DFT results

Formula	Space group	System	Method	Volume [Å³ per atom]
Au3Si	Pm-3m, cubic	-	r²SCAN	17.1
CaTiCu2	P4/mmm	-	r²SCAN	17.6
Au2Cu2SnSb	I4mm, tetragonal	+2% isotropic strain within the (001) plane	HSE	18.9
AuAsO2	P21/m, monoclinic	+0.8% isotropic strain within the (001) plane	GGA-PBEsol	14.6
Ag4HfTe3S	Cm	-	r²SCAN	28.6
MgBe3O4	Cm	-	MS0	8.0
In2Ga2SbAs3	R3m, rhombohedral	-	GGA-PBEsol	26.9
Al4BiAsSb2	R3m, rhombohedral	-	rev-vdW-DF2	28.8
BaCo2O6	P-31m, trigonal	-	GGA-PBEsol	13.0
AsTeBr	P63mc, hexagonal	-	vdW-DF-C09	28.6
Ti2GeO	R3m, rhombohedral	-	HSE	12.6
KBrF2	C2/m, monoclinic	-	GGA-PBEsol	23.3